First-principles data

With r²SCAN, we obtain for PuH<sub>2</sub>CP<sub>2</sub>O<sub>6</sub> (C2/m) an average on-site IFC (Pu) of 307 N/m, an average on-site IFC (H) of 217 N/m, an average on-site IFC (C) of 695 N/m, an average on-site IFC (P) of 910 N/m and an average on-site IFC (O) of 323 N/m.